Simulation summary

| Crystal | Case | Theory | Remark | Anisotropic component (A∥ − A_iso)/2 of the ⁹¹Zr hyperfine tensor [MHz] |
|---|---|---|---|---|
| m-zirconia | complex of zirconium-site aluminum and oxygen-site chlorine, charge -1, spin 1/2, on the O site with 3 Zr at a mean 2.09 Å, about C1 symmetry, nucleus: Zr with 7 O at 2.05 to 2.31 Å, 5.65 Å from the atom with the most spin | PBEsol on HSE06 geometries | hardly checked against measurements for such a metal; the orbital term is left out, and may be large; the isotropic part lacks core polarization | 0.58 |